Simulation summary

| Crystal | Space group | Case | Method | Theoretical widest gap near the Fermi level [eV] | Theoretical gap between filled and empty levels [eV] | Net spin moment of the cell [μB] | Largest spin moment on one atom [μB] | expt. |
|---|---|---|---|---|---|---|---|---|
| rhombohedral LaAlO3 | R-3c, No. 167 | Na substitutional on Al, substitution level 1/8 | DD-r2SCANH | 5.748 | 0.000 | 2 | 0.135 | undoped LaAlO3 (perovskite, R-3c): band gap 5.6 eV |